Simulation summary

1. amorphous InGaZnO4, Zn atom (bonded to 5 O; to 4 O without the defect; 3.83 Å from the defect) at an O vacancy holding two H (charge 0; as two H on metals; the missing O was bonded to 1 Ga and 2 Zn; nearest metals Zn at 1.5 Å, Zn at 2.7 Å, Zn at 2.8 Å, Zn at 3.5 Å and Ga at 3.5 Å): r2SCAN (remark: not checked against measurements; a learned potential made the glass; the structure isn't a minimum in HSE06; includes a lasting rearrangement of the glass; with the core hole its sign may differ) initial-state Zn 1s core-level binding energy shift relative to the Zn average in the defect-free film 0.07 eV, initial-state Zn 1s core-level binding energy shift relative to the same atom in the defect-free structure -0.46 eV
2. amorphous In-Ga-O with In:Ga = 2:1, O atom (bonded to 4 In; to 5 In without the defect; 2.76 Å from the defect) at an O vacancy holding two H (charge +2; as one H on metal and a hydroxyl; the missing O was bonded to 4 In; nearest metals In at 2.1 Å, In at 2.2 Å, In at 2.3 Å, In at 2.6 Å and In at 3.6 Å): r2SCAN (remark: not checked against measurements; a learned potential made the glass; without the cell's charged background, about 0.2 eV higher per unit of positive charge; with the core hole its sign may differ) initial-state O 1s core-level binding energy shift relative to the O average in the defect-free film 0.07 eV, initial-state O 1s core-level binding energy shift relative to the same atom in the defect-free structure 0.08 eV
3. Pca2_1 HfO2:Mo with 12.5% Mo and 6.25% charge-compensating vacancies, both on the cation sublattice, stress-free, one quasi-random Hf26Mo4O64 cell, lowest unconstrained path found for polarization reversal in 32 formula units: r2SCAN+rVV10 (remark: the saddle is unconfirmed) cell volume per cation at the saddle point 34.48 Å^3, calculated electronic band gap (at the transition state) 2.64 eV
4. one Ca atom on free-standing graphene with a four-atom hole (one C and its three neighbours) whose 6 rim atoms each carry one H: HSE06+rVV10 on r2SCAN+rVV10 geometries (remark: not checked against measurements; leaving the opening costs more) energy barrier for passing through the monolayer from the landing site 0.49 eV